DFT results

When hexagonal ordered W0.8Mo0.2C (P-6m2) is calculated with r²SCAN, the heat of formation is -0.23 eV per atom.
We ran r²SCAN+rVV10 on cubic Mg6NPBi2 (Fm-3m) and found that its heat of formation is -0.59 eV per atom.